## InGeTe3 (R-3), electron carriers
HSE06 with spin–orbit coupling results
Seebeck coefficient at 900 K (doping 1e+18 per cm³): -586 μV/K
Seebeck coefficient at 900 K (doping 1e+19 per cm³): -454 μV/K
Seebeck coefficient at 900 K (doping 1e+20 per cm³): -263 μV/K
Seebeck coefficient at 900 K (doping 1e+21 per cm³): -94 μV/K

## Ba2FeSbO6 (Fm-3m)
r²SCAN+U results
highest phonon frequency: 709 cm-1
mean phonon frequency: 300 cm-1
Debye temperature of the mean phonon frequency: 575 K
widest phonon gap: 86 cm-1
zero point energy: 55.8 meV/atom
isochoric specific heat at 298 K: 0.374 J/(g K)

## Au3SbS3 (R3c)
r²SCAN with spin–orbit coupling results
undoped Seebeck coefficient with scattering by density of states (900 K): -387 μV/K

## AgRhS2 (P2_1/m)
r²SCAN with spin–orbit coupling results
remark: The undoped crystal's own electrons and holes change the coefficient by 10 μV/K or more up to 10¹⁸ per cm³ at 600 K and up to 10¹⁹ at 900 K, and the second set's often at heavier doping and lower temperature too. Those values, of which some even have their sign reversed, hang on the gap, and on giving electrons and holes the same relaxation time. r2SCAN usually makes a gap too narrow. HSE06 gives these bands a gap of 1.62 eV
undoped carriers of each sign (600 K): 5.1e+16 per cm³
undoped carriers of each sign (900 K): 1.7e+18 per cm³

## Nb2Co2AlSb (I-42d)
HSE06 hybrid DFT results
electronic permittivity: 20.7
refractive index: 4.55
birefringence: 0.003
reflectance below the gap: 0.409
electronic polarisability: 20.5 Å³ per formula unit

## Ba2GaAsO (P2_1/m), at 300 K
r²SCAN+rVV10 results
cubic forces at classical thermal displacements percent of harmonic: 21
four phonon percent of heat carrying phonons scattering: 12
tunnelling percent of conductivity: 8

## Mg4MnSe5 (Cm)
r²SCAN+rVV10 and HSE06 results
elastic constant (C46): 5.8 GPa

## In2SnS (I-42d), electrons
HSE06 with spin–orbit coupling results
Seebeck coefficient at 300 K (doping 1e+18 per cm³): -114 μV/K
Seebeck coefficient at 300 K (doping 1e+19 per cm³): -39 μV/K

## TlYS2 (R-3m), electron carriers
HSE06 with spin–orbit coupling results
Seebeck coefficient at 900 K (doping 1e+18 per cm³): -726 μV/K
Seebeck coefficient at 900 K (doping 1e+19 per cm³): -528 μV/K
Seebeck coefficient at 900 K (doping 1e+20 per cm³): -331 μV/K
Seebeck coefficient at 900 K (doping 1e+21 per cm³): -149 μV/K

## Rb3AuGe4 (Pmmn)
r2SCAN meta-GGA results
remark: without LO-TO splitting
highest zone-center phonon frequency: 264 cm-1

## BiI3 (bismuth(III) iodide) (P-31m)
r²SCAN and r²SCAN+rVV10 results
highest polar longitudinal frequency: 151 cm-1

## CoPt2O6 (P-31m), at 600 K
r²SCAN+U results
median free path (heat carriers): 23 nm
median speed (heat carriers): 2.4 km/s
median lifetime (heat carriers): 9.6 ps

## CaLa2S4 (calcium lanthanum sulphide) (I-42d)
r2SCAN meta-GGA results
remark: signs depend on the cell's orientation
electrons' part of the Pockels coefficient (r41): -0.47 pm/V
electrons' part of the Pockels coefficient (r63): -0.47 pm/V

## YMgIn (P-62m), holes
HSE06 with spin–orbit coupling results
highest power factor over relaxation time (300 K): 2.9 ×10¹⁰ W/(m K² s)
highest power factor over relaxation time (600 K): 8.0 ×10¹⁰ W/(m K² s)
highest power factor over relaxation time (900 K): 11 ×10¹⁰ W/(m K² s)

## Sc2GeTe4 (C2/m)
HSE06 with spin–orbit coupling results
undoped carriers of each sign (300 K): 4e+13 per cm³
undoped carriers of each sign (600 K): 9.3e+16 per cm³
undoped carriers of each sign (900 K): 1.7e+18 per cm³

## GaAlO2 (R-3m), at 300 K
r2SCAN meta-GGA results
remark: These force constants put the top of the spectrum at 736 cm⁻¹, where frozen waves give 822, so the fit is doubtful
frequency below which heat is carried in 100 nm grains (50%): 250 cm-1
frequency below which heat is carried in 100 nm grains (90%): 491 cm-1